First-principles data

Task: estimate the the study of adsorption in HSE06+D4 (starting from r2SCAN's structures) result for CuTa₂(211) surface [I4/mcm].
Answer: O adsorption energy (HSE06+D4) -2.88 eV

Q: What does the study of adsorption in HSE06+D4 (starting from r2SCAN's structures) give for the (001) surface of Nb5W3 [P4/mmm] (remark: on one of two sides that nearly tie)?
A: The O adsorption energy (HSE06+D4) is -2.25 eV, the N adsorption energy (HSE06+D4) is -3.31 eV and the difference in adsorption energies ΔE_ads(N) − ΔE_ads(O) from D4-corrected HSE06 is -1.06 eV.

Q: What does the study of adsorption in HSE06+D4 (starting from r2SCAN+rVV10's structures) give for SnBa₂Te₃(201̄) surface [C2/c]?
A: The O adsorption energy (HSE06+D4) is 1.24 eV, the S adsorption energy (HSE06+D4) is -0.05 eV and the difference in adsorption energies ΔE_ads(O) − ΔE_ads(S) from D4-corrected HSE06 is 1.284 eV.

Task: estimate the the study of adsorption in HSE06+D4 (starting from r2SCAN's structures) result for Zr₂HfN₃(101̄2) surface [P3̄m1].
Answer: O adsorption energy (HSE06+D4) -1.14 eV

Q: What does the study of adsorption in HSE06+D4 (starting from r2SCAN's structures) give for the (110) surface of tetragonal WSi2 [I4/mmm]?
A: The O adsorption energy (HSE06+D4) is -0.81 eV.

Q: What does the study of adsorption in HSE06+D4 (starting from r2SCAN's structures) give for ThCe₂B₆C₃(0001) surface [R3̄m]?
A: The O adsorption energy (HSE06+D4) is -3.20 eV.

Task: estimate the the study of adsorption in HSE06+D4 (starting from r2SCAN's structures) result for beta-WB(111) surface.
Answer: O adsorption energy (HSE06+D4) -0.73 eV

Task: estimate the the study of adsorption in HSE06+D4 (starting from r2SCAN's structures) result for NiW₂B₂(112) surface [Immm].
Answer: O adsorption energy (HSE06+D4) -1.41 eV

Task: estimate the the study of adsorption in HSE06+D4 (starting from r2SCAN's structures) result for TaTi₃C₂N₂(011̄8) surface [R3̄m].
Answer: O adsorption energy (HSE06+D4) -0.30 eV

Q: What does the study of adsorption in HSE06+D4 (starting from r2SCAN+rVV10's structures) give for ordered Ga₀.₂Al₀.₈Sb(100) surface [Imm2]?
A: The O adsorption energy (HSE06+D4) is 0.00 eV, the S adsorption energy (HSE06+D4) is -0.51 eV and the difference in adsorption energies ΔE_ads(O) − ΔE_ads(S) from D4-corrected HSE06 is 0.511 eV.

Task: estimate the the study of adsorption in HSE06+D4 (starting from r2SCAN+rVV10's structures) result for In₂ZnTe₄(001) surface [I4̄].
Answer: O adsorption energy (HSE06+D4) 1.86 eV, S adsorption energy (HSE06+D4) 0.52 eV and difference in adsorption energies ΔE_ads(O) − ΔE_ads(S) from D4-corrected HSE06 1.33 eV

Task: estimate the the study of adsorption in HSE06+D4 (starting from r2SCAN's structures) result for Bi₂CaSe₄(0001) surface [R3̄m].
Answer: O adsorption energy (HSE06+D4) 2.43 eV, S adsorption energy (HSE06+D4) 1.00 eV and difference in adsorption energies ΔE_ads(O) − ΔE_ads(S) from D4-corrected HSE06 1.429 eV

Q: What does the study of adsorption in HSE06+D4 (starting from r2SCAN's structures) give for the (110) surface of BeSiP2 [I-42d]?
A: The O adsorption energy (HSE06+D4) is 0.02 eV, the S adsorption energy (HSE06+D4) is -0.40 eV and the difference in adsorption energies ΔE_ads(O) − ΔE_ads(S) from D4-corrected HSE06 is 0.424 eV.

Task: estimate the the study of adsorption in HSE06+D4 (starting from r2SCAN's structures) result for Ti₃N₂(001) surface [Immm].
Answer: O adsorption energy (HSE06+D4) -3.13 eV

Q: What does the study of adsorption in HSE06+D4 (starting from r2SCAN+rVV10's structures) give for rock-salt PbSe(110) surface?
A: The O adsorption energy (HSE06+D4) is 2.14 eV, the S adsorption energy (HSE06+D4) is 0.81 eV and the difference in adsorption energies ΔE_ads(O) − ΔE_ads(S) from D4-corrected HSE06 is 1.332 eV.

Task: estimate the the study of adsorption in HSE06+D4 (starting from r2SCAN's structures) result for CuHfGe(110) surface [I4/mmm].
Answer: O adsorption energy (HSE06+D4) -1.188 eV

Task: estimate the the study of adsorption in HSE06+D4 (starting from r2SCAN+rVV10's structures) result for ScSbSe₃(001) surface [P2₁/m].
Answer: O adsorption energy (HSE06+D4) 2.09 eV

Q: What does the study of adsorption in HSE06+D4 (starting from r2SCAN's structures) give for TiHf₂N(103) surface [Immm]?
A: The O adsorption energy (HSE06+D4) is -3.46 eV.

Q: What does the study of adsorption in HSE06+D4 (starting from r2SCAN's structures) give for B₆C(101̄4) surface [R3̄m]?
A: The O adsorption energy (HSE06+D4) is -1.92 eV.

Q: What does the study of adsorption in HSE06+D4 (starting from r2SCAN's structures) give for the (210) surface of TiP2 [Pnma]?
A: The O adsorption energy (HSE06+D4) is -0.39 eV.

Task: estimate the the study of adsorption in HSE06+D4 (starting from r2SCAN's structures) result for the (10-2) surface of Ba3IrIn [P21/c].
Answer: O adsorption energy (HSE06+D4) -2.09 eV, C adsorption energy (HSE06+D4) 2.28 eV and difference in adsorption energies ΔE_ads(C) − ΔE_ads(O) from D4-corrected HSE06 4.37 eV

Task: estimate the the study of adsorption in HSE06+D4 (starting from r2SCAN's structures) result for the (010) surface of TaW [Cmmm].
Answer: O adsorption energy (HSE06+D4) -2.38 eV

Q: What does the study of adsorption in HSE06+D4 (starting from r2SCAN+rVV10's structures) give for ordered Cd₀.₇₅Zn₀.₂₅Te(102) surface [I4̄2m]?
A: The O adsorption energy (HSE06+D4) is 2.00 eV, the S adsorption energy (HSE06+D4) is 0.57 eV and the difference in adsorption energies ΔE_ads(O) − ΔE_ads(S) from D4-corrected HSE06 is 1.438 eV.

Q: What does the study of adsorption in HSE06+D4 (starting from r2SCAN+rVV10's structures) give for SnBeCu₂Te₄(112) surface [I4̄2m] (remark: on one of two sides that nearly tie)?
A: The O adsorption energy (HSE06+D4) is 0.75 eV and the difference in adsorption energies ΔE_ads(O) − ΔE_ads(S) from D4-corrected HSE06 is 0.616 eV.

Q: What does the study of adsorption in HSE06+D4 (starting from r2SCAN's structures) give for the (130) surface of Hf4GaC2 [Cmcm]?
A: The O adsorption energy (HSE06+D4) is -2.94 eV.

Q: What does the study of adsorption in HSE06+D4 (starting from r2SCAN+rVV10's structures) give for the (010) surface of AgZnGaTe3 [Cm]?
A: The O adsorption energy (HSE06+D4) is 1.68 eV, the S adsorption energy (HSE06+D4) is 0.30 eV and the difference in adsorption energies ΔE_ads(O) − ΔE_ads(S) from D4-corrected HSE06 is 1.374 eV.

Task: estimate the the study of adsorption in HSE06+D4 (starting from r2SCAN+rVV10's structures) result for ordered Hg₀.₂₅Zn₀.₇₅Te(102) surface [I4̄2m].
Answer: O adsorption energy (HSE06+D4) 1.90 eV, S adsorption energy (HSE06+D4) 0.48 eV and difference in adsorption energies ΔE_ads(O) − ΔE_ads(S) from D4-corrected HSE06 1.416 eV

Task: estimate the the study of adsorption in HSE06+D4 (starting from r2SCAN+rVV10's structures) result for Al₄CdSb₄S(112̄0) surface [R3m].
Answer: O adsorption energy (HSE06+D4) -0.06 eV, S adsorption energy (HSE06+D4) -0.55 eV and difference in adsorption energies ΔE_ads(O) − ΔE_ads(S) from D4-corrected HSE06 0.483 eV

Task: estimate the the study of adsorption in HSE06+D4 (starting from r2SCAN+rVV10's structures) result for the (100) surface of Cu2HgSnTe2Se2 [C2].
Answer: O adsorption energy (HSE06+D4) 1.88 eV, S adsorption energy (HSE06+D4) 0.78 eV and difference in adsorption energies ΔE_ads(O) − ΔE_ads(S) from D4-corrected HSE06 1.105 eV

Q: What does the study of adsorption in HSE06+D4 (starting from r2SCAN+rVV10's structures) give for SnPb₄Te₅(101̄7) surface [R3̄m]?
A: The O adsorption energy (HSE06+D4) is 1.66 eV, the S adsorption energy (HSE06+D4) is 0.31 eV and the difference in adsorption energies ΔE_ads(O) − ΔE_ads(S) from D4-corrected HSE06 is 1.354 eV.

Q: What does the study of adsorption in HSE06+D4 (starting from r2SCAN's structures) give for GaNbTi(112̄0) surface [P6₃/mmc]?
A: The O adsorption energy (HSE06+D4) is -3.08 eV.

Q: What does the study of adsorption in HSE06+D4 (starting from r2SCAN+rVV10's structures) give for ordered Hg₀.₇₅Cd₀.₂₅Te(100) surface [P4̄3m]?
A: The O adsorption energy (HSE06+D4) is 2.21 eV, the S adsorption energy (HSE06+D4) is 0.63 eV and the difference in adsorption energies ΔE_ads(O) − ΔE_ads(S) from D4-corrected HSE06 is 1.58 eV.